When the cadmium mercury zinc sulfide CdHgZn4S6 [No. 156] is calculated with r2SCAN (remark: without LO-TO splitting), the highest Γ-point phonon frequency is 337 cm-1.

When the rubidium gold telluride RbAu3Te2 [No. 164] is calculated with PET-MAD-S 1.6+D3(BJ) (machine-learned potential) (remark: without LO-TO splitting), the highest Γ-point phonon frequency is 208 cm-1.

When Rh7Ga [Fm-3m] (+1.6% uniaxial strain along [001]) is calculated with PBEsol (remark: without LO-TO splitting), the highest Γ-point phonon frequency is 268 cm-1.

We ran HSE06 on GeSi2Sn3 [No. 44] (under biaxial strain of -1.5% in the (001) plane, other dimensions fixed) (remark: without LO-TO splitting) and found that its highest Γ-point phonon frequency is 406 cm-1.

When Al3As2In2P3 [No. 160] is calculated with r2SCAN (remark: without LO-TO splitting), the highest Γ-point phonon frequency is 448 cm-1.

When LiSr2CuO4 [P4/mmm] is calculated with PET-OMat-S+D3(BJ) (machine-learned potential) (remark: without LO-TO splitting), the highest Γ-point phonon frequency is 576 cm-1.

We ran HSE06 on stannite Cu2ZnGeS4 [I-42m] (remark: without LO-TO splitting) and found that its highest Γ-point phonon frequency is 387 cm-1.

We ran PBEsol on the iron scandium fluoride FeScF6 [No. 148] (in the unit cell of FeAuF6) (remark: without LO-TO splitting) and found that its highest Γ-point phonon frequency is 627 cm-1.

We ran PBEsol on the scandium cadmium aluminum oxide ScCd3AlO6 [No. 160] (at p = 8 GPa) (remark: without LO-TO splitting) and found that its highest Γ-point phonon frequency is 729 cm-1.

When AlAsSeSn [No. 156] is calculated with optB88-vdW (remark: without LO-TO splitting), the highest Γ-point phonon frequency is 347 cm-1.

We ran PET-OMat-S (machine-learned potential) on Zn2RuGa3 intermetallic [No. 166] (remark: without LO-TO splitting) and found that its highest Γ-point phonon frequency is 345 cm-1.

When Pb3S2Se [No. 71] is calculated with PET-OMAD-S (machine-learned potential) (remark: without LO-TO splitting), the highest Γ-point phonon frequency is 192 cm-1.

We ran MACE-MPA-0 (machine-learned potential) on Na2PS4Sc [No. 10] (remark: without LO-TO splitting) and found that its highest Γ-point phonon frequency is 338 cm-1.

We ran SevenNet-0 (machine-learned potential) on HfZrMoAu intermetallic [No. 99] (remark: doubtful: it relaxed to a cell whose proportions differ from the given one's by over 8%; without LO-TO splitting) and found that its highest Γ-point phonon frequency is 159 cm-1.

When Ga4N3P [Pm] (on the lattice of Al4N3P) is calculated with r2SCAN (remark: without LO-TO splitting), the highest Γ-point phonon frequency is 691 cm-1.

We ran r2SCAN on the strontium gold arsenide Sr2AuAs [No. 160] (remark: without LO-TO splitting) and found that its highest Γ-point phonon frequency is 157 cm-1.